DFT results

crystal; system; method; remark; charge state stable throughout the band gap of amorphous InGaZn4O7 [e]
O vacancy decorated with 2 F atoms near the amorphous Al2O3/amorphous InGaZn4O7 interface; 0.4 Å into the a-Al2O3 from interface 2; HISS; "one site in one model; shallow levels aren't counted"; 0.00
near-interface oxygen vacancy in a-HfO2/a-InGaZn4O7; distance to interface 2 = 2.9 Å, in a-InGaZn4O7, nearest neighbors 1 × Ga, 3 × Zn; TASK; "one site in one model; shallow levels aren't counted; a lower structure may be missing"; 2